Calculated properties

CoZrGe2Si2 in R3m was studied in PW91, where its density of states within about 0.2 eV of the Fermi level equals 0.313 states/eV per atom.
PbSiCSn in P3m1 was studied in vdW-DF2, where its density of states within about 0.2 eV of the Fermi level equals 0.533 states/eV per atom.
Within PBE+D3(BJ), SbVP2Br2 in P-6m2 is found to have a density of states within about 0.2 eV of the Fermi level of 0.565 states/eV per atom.
Within LDA, Sn2Co3Mn3 in Amm2 is found to have a density of states within about 0.2 eV of the Fermi level of 1.363 states/eV per atom, a spin polarisation near the Fermi level of -25.84 % and a largest spin moment on one atom of 2.166 μB.
CdSiN2 in P-6m2 was studied in PBE+D3+SOC, where its density of states within about 0.2 eV of the Fermi level equals 0.481 states/eV per atom and its mean Fermi velocity equals 3.816 10⁵ m/s.
Within LAK, MoTaN2 in P3m1 is found to have a density of states within about 0.2 eV of the Fermi level of 0.533 states/eV per atom.
Within PBE, ordered Ti0.5Hf0.5Ge in Cmmm (under 5 GPa pressure) is found to have a density of states within about 0.2 eV of the Fermi level of 0.478 states/eV per atom.
Al2NiRu in P4/mmm (under biaxial strain of +2% in the (110) plane, other dimensions fixed) was studied in PBE, where its density of states within about 0.2 eV of the Fermi level equals 0.358 states/eV per atom and its mean Fermi velocity equals 5.210 10⁵ m/s.
Within LDA, Ta2NaKS6 in P4/mmm (under 8 GPa pressure) (remark: doubtful) is found to have a density of states within about 0.2 eV of the Fermi level of 0.293 states/eV per atom.
Within rev-vdW-DF2, ordered Nb0.5Ta0.5N in P-3m1 is found to have a density of states within about 0.2 eV of the Fermi level of 0.271 states/eV per atom and a mean Fermi velocity of 4.343 10⁵ m/s.
Within MS2, rock-salt vanadium mononitride is found to have a density of states within about 0.2 eV of the Fermi level of 0.824 states/eV per atom and a mean Fermi velocity of 4.272 10⁵ m/s.
Sr2MgReO6 in Fm-3m (+3.6% shear strain between [001] and [110]) was studied in PBE, where its density of states within about 0.2 eV of the Fermi level equals 0.366 states/eV per atom, its spin polarisation near the Fermi level equals 75.71 %, its largest spin moment on one atom equals 0.733 μB, its energy relative to the unstrained cell equals 3.967 meV/atom and its shear stress equals 2.798 GPa.
TaNi6GeSi in P-6 was studied in PW91, where its density of states within about 0.2 eV of the Fermi level equals 0.471 states/eV per atom.
Within PBE, CaMnFeAs2 in I-4m2 is found to have a density of states within about 0.2 eV of the Fermi level of 0.646 states/eV per atom, a spin polarisation near the Fermi level of -41.08 % and a largest spin moment on one atom of 2.089 μB.
Al5CuAg4 in P-6m2 ([0001] axis strained uniaxially by -0.75%) was studied in PBEsol, where its density of states within about 0.2 eV of the Fermi level equals 0.262 states/eV per atom and its uniaxial stress, positive in tension equals -1.318 GPa.
SnHgAg2 in F-43m was studied in revTPSS, where its density of states within about 0.2 eV of the Fermi level equals 0.408 states/eV per atom and its mean Fermi velocity equals 9.745 10⁵ m/s.
Within PBEsol, ZrV2Si2 in I4/mmm is found to have a density of states within about 0.2 eV of the Fermi level of 0.544 states/eV per atom, a Drude plasma energy (mean over directions) of 3.866 eV, a Drude plasma energy (in the basal plane) of 3.854 eV, a Drude plasma energy (along c) of 3.889 eV, a resistivity times mean free path, ρλ (mean over directions) of 13.46 10⁻¹⁶ Ω m² and a resistivity times mean free path, ρλ (in the basal plane) of 13.28 10⁻¹⁶ Ω m².
SnCdSb2 in R3m (under biaxial strain of -4.5% in the (0001) plane, other dimensions fixed) was studied in revTPSS, where its density of states within about 0.2 eV of the Fermi level equals 0.196 states/eV per atom and its mean Fermi velocity equals 5.562 10⁵ m/s.
Pd2CuSn in P21/m (on the lattice of Ag2CuSn) was studied in PBEsol, where its density of states within about 0.2 eV of the Fermi level equals 0.408 states/eV per atom.
Sn4AgAu3 in P2/m (at the lattice parameters of Au3CuSn4) was studied in PBE, where its density of states within about 0.2 eV of the Fermi level equals 0.344 states/eV per atom.
AlLiZn in P4mm (at the lattice parameters of ZnGaAl) was studied in LDA, where its density of states within about 0.2 eV of the Fermi level equals 0.358 states/eV per atom and its mean Fermi velocity equals 9.199 10⁵ m/s.
NbP in Fm-3m was studied in RPBE, where its density of states within about 0.2 eV of the Fermi level equals 0.720 states/eV per atom.
CSi3 in P3m1 ([0001] axis strained uniaxially by -0.5%) was studied in TPSS, where its density of states within about 0.2 eV of the Fermi level equals 0.216 states/eV per atom, its mean Fermi velocity equals 5.027 10⁵ m/s, its energy relative to the unstrained cell equals 0.316 meV/atom and its uniaxial stress, positive in tension equals -1.435 GPa.
TaHfCSi in R3m was studied in revPBE, where its density of states within about 0.2 eV of the Fermi level equals 0.599 states/eV per atom and its mean Fermi velocity equals 4.299 10⁵ m/s.